First-principles data

With hybrid DFT (HSE06), we obtain for O on N's site next to a vacancy of B in h-BN (P63/mmc) (at the measured lattice, charge 0, spin 1, about C2v symmetry, nucleus: N with 3 B at 1.44 to 1.45 Å, 2.37 Å from the atom with the most spin, mean of 2 alike) an a_iso(¹⁴N) of 6.87 MHz, a nitrogen-14 anisotropic hyperfine parameter (A∥ − a)/2 of 1.41 MHz, a ¹⁴N quadrupole coupling constant e²qQ/h of -0.32 MHz, an asymmetry of the EFG tensor of 0.83, a Voronoi spin population of the atom of 0.043 electrons and a PAW-sphere s spin population of the atom of 0.005 electrons.
With DD-PBE0 on HSE06 geometries, we obtain for boron at the silicon position neighboring hafnium at the silicon position in β-Si3N4 (P63/m) (charge 0, spin 1/2, about Cs symmetry, nucleus: N with 3 Si at 1.75 to 1.76 Å, 2.82 Å from the atom with the most spin, mean of 2 alike) an a_iso(¹⁴N) of 6.20 MHz, a nitrogen-14 anisotropic hyperfine parameter (A∥ − a)/2 of 4.48 MHz, a ¹⁴N quadrupole coupling constant e²qQ/h of -1.39 MHz and a Voronoi spin population of the atom of 0.077 electrons.
Calculations on boron at the aluminum position neighboring beryllium at the aluminum position in AlN (charge 0, spin 1/2, about C1 symmetry, nucleus: N with 1 B at 1.67 Å and 3 Al at 1.93 to 1.94 Å, 2.5 Å from the atom with the most spin) with DD-PBE0 on HSE06 geometries yield an a_iso(¹⁴N) of 15.2 MHz, a nitrogen-14 anisotropic hyperfine parameter (A∥ − a)/2 of 4.74 MHz, a ¹⁴N quadrupole coupling constant e²qQ/h of 1.58 MHz and a Voronoi spin population of the atom of 0.087 electrons.
With DD-PBE0 on HSE06 geometries, we obtain for lithium at the gallium position neighboring magnesium at the gallium position in GaN (charge -1, spin 1, about Cs symmetry, nucleus: N with 2 Ga at 1.92 Å, 1 Mg at 2.04 Å and 1 Li at 2.19 Å, with the most spin) an a_iso(¹⁴N) of 10.9 MHz, a nitrogen-14 anisotropic hyperfine parameter (A∥ − a)/2 of 17.5 MHz, a ¹⁴N quadrupole coupling constant e²qQ/h of 4.87 MHz and a Voronoi spin population of the atom of 0.775 electrons.
Calculations on nitrogen at the oxygen position neighboring titanium at the hafnium position in monoclinic HfO2 (charge +2, spin 1/2, on the O site with 3 Hf at a mean 2.08 Å, about C1 symmetry, nucleus: N with 1 O at 1.37 Å, 1 Ti at 2.01 Å and 1 Hf at 2.34 Å, part of the defect and with the most spin) with hybrid DFT (HSE06) yield an a_iso(¹⁴N) of 34.3 MHz, a nitrogen-14 anisotropic hyperfine parameter (A∥ − a)/2 of 40.6 MHz, a ¹⁴N quadrupole coupling constant e²qQ/h of -5.80 MHz, an asymmetry of the EFG tensor of 0.63, a Voronoi spin population of the atom of 0.792 electrons and a PAW-sphere s spin population of the atom of 0.022 electrons.
Calculations on antisite nitrogen on the oxygen sublattice neighboring antisite nitrogen on the oxygen sublattice in sinoite (Si2N2O) (charge +1, spin 1/2, about Cs symmetry, nucleus: N with 1 N at 1.37 Å and 2 Si at 1.84 Å, part of the defect and with the most spin) with r2SCAN on HSE06 geometries (remark: in a test radical the isotropic part was over 25% off the all-electron value) yield an a_iso(¹⁴N) of 33.6 MHz and a nitrogen-14 anisotropic hyperfine parameter (A∥ − a)/2 of 26.8 MHz.